Simulation summary

| compound | case | functional | remark | result |
|---|---|---|---|---|
| Si(001)-2×1 surface without adsorbates | band of the wag of SiH2 bonded to Si (mixed with the wag of H bonded to two Si; one mode per cell) at the reacting site after the step Si2H6(g) → Si2H5* + H* (at the two atoms of one dimer (bare Si and bare Si)), cell area 2.4 nm² | PBEsol | the product may have lower forms | harmonic wavenumber 756 cm-1 |
| hydrogen-free a-SiOC containing 9 at.% carbon (Si42C10O64 cell) | reaction Si-O + HF → Si-F + H-O of one molecule with one Si-O bond, site-averaged over 3 representative bonds | PBE0-D3(BJ) on r2SCAN+rVV10 geometries | barely checked against measurements; the glass is a bond-switching model; probably about 0.2 eV too low, to judge by coupled cluster on molecules; at some sites the attacked bond doesn't fully break; at some sites a higher saddle may lie on the way | transition-state energy (relative to the free gas and the empty glass) 1.02 eV; activation barrier (from the molecule's lowest state beside the bond) 1.35 eV |